With DFT (LDA), we obtain for CoCuAl₂ intermetallic in Fm3̄m, cubic a density of states within about 0.2 eV of the Fermi level of 0.514 states/eV per atom and a mean Fermi velocity of 5.552 10⁵ m/s.

Calculations on the (110) face of PtCu₂Al intermetallic in F4̄3m, cubic (8.4 Å thick layer) with r2SCAN+SOC (remark: doubtful) yield a density of states within about 0.2 eV of the Fermi level of 0.293 states/eV per atom.

With DFT-PBEsol, we obtain for the (001) face of Pd₃Ag₂S (palladium silver sulfide) in P4₁32, cubic (7.2 Å thick layer) a density of states within about 0.2 eV of the Fermi level of 0.551 states/eV per atom.

With DFT-r2SCAN, we obtain for the (001) face of Sc₅S₂ (scandium sulfide) in C2/c, monoclinic (15.5 Å thick layer) a density of states within about 0.2 eV of the Fermi level of 1.032 states/eV per atom.

With WC, we obtain for the (110) surface of Pd8ZnIn2 in C2/m (11.7 Å film) a density of states within about 0.2 eV of the Fermi level of 0.425 states/eV per atom.

Calculations on a (100) film of FeCo2Pt (about 7 Å thick, with Cu for the outermost Fe) with DFT-PBEsol yield a density of states within about 0.2 eV of the Fermi level of 1.079 states/eV per atom, a spin polarisation near the Fermi level of -62.20 % and a largest spin moment on one atom of 2.699 μB.

Calculations on Mo₂Ta₂CN in P3̄m1, trigonal with DFT (LDA) yield a density of states within about 0.2 eV of the Fermi level of 0.545 states/eV per atom.

Calculations on the (100) face of Sc₅Bi intermetallic in Cmmm, orthorhombic (4.5 Å thick layer) with DFT (LDA) yield a density of states within about 0.2 eV of the Fermi level of 2.095 states/eV per atom.